The (110) surface of Mg2CeLa (Fm-3m) (5.4 Å film) was studied in LDA, where its density of states within about 0.2 eV of the Fermi level equals 3.455 states/eV per atom, its spin polarisation near the Fermi level equals 52.23 % and its largest spin moment on one atom equals 0.603 μB. A neutral selenium-on-sulfur antisite (Se_S) in trigonal Cd₃SSe₂ (P-3m1) (pure-element reservoirs, 24-atom supercell) was studied in PBE (remark: doubtful: it includes the strain energy of another functional's geometry), where its formation energy equals 0.19 eV. rhombohedral BiMnO₃ (R3c) was studied in r²SCAN, where its density of states within about 0.4 eV of the Fermi level equals 0.124 states/eV per atom, its spin polarisation near the Fermi level equals 100 % and its largest spin moment on one atom equals 3.779 μB. Experimentally, BiMnO3 (monoclinic perovskite, C2) has an ordered moment of 3.2 μB (for Mn, 20 K, neutron powder diffraction). the rhombohedral LiSn₂As₂(11-20) surface (R-3m) (film 8.0 angstroms in thickness) was studied in PW91 (remark: doubtful: it includes the strain energy of another functional's geometry), where its surface energy equals 0.48 J/m². Within PBEsol, a (010) film of AuSe (approx. thickness 8 Å, Ag instead of the outermost Au) is found to have a calculated smallest direct gap of 0.261 eV. the monoclinic NbAs₂(1 0 0) surface (C2/m) (film 8.2 angstroms in thickness) was studied in rSCAN (remark: doubtful: it includes the strain energy of another functional's geometry), where its surface energy equals 1.49 J/m². the trigonal In₂AlPAs₂(11-20) surface (P3m1) (film 8.4 angstroms in thickness) was studied in PBE, where its ionization energy equals 5.17 eV. Within PBEsol, a substitutional nitrogen impurity at the oxygen site (N_O) (site 2 of 6) in orthorhombic Pb₃ZrTi₂O₉ (Pmm2) (5.56% N-doped) is found to have a lattice constant a of 3.956 Å, a lattice constant b of 11.90 Å, a lattice constant c of 4.246 Å, a mean distance from the doped site to its 2 nearest neighbours of 2.081 Å and a change in volume per atom of 0.162 %.